Computed values

compound & system & theory & remark & core-level Sb 3d5/2 binding-energy shift (relative to Sb bonded to 3 N in gaseous Sb(NMe2)3) [eV] \\
\hline
α-cristobalite SiO$_{2}$(101) with 4.9 Q³ silanols/nm² & Sb atom (in C4H12N2Sb; bonded to 2 N, and to O of the surface) of the adsorbed product of the step O-H* + Sb(NMe2)3 → O-Sb(NMe2)2* + HNMe2, coverage 0.61 per nm² & PBEsol ΔSCF on r²SCAN+rVV10 geometries & not checked against measurements; the product may have lower forms; less sure, as electrons probably drifted into a level that the hole pulls down & 0.93 \\